Simulation summary

Crystal  Space group  Theory  Formation energy [eV/atom]
DyPd15Sn4  P4/mmm  r²SCAN  -0.58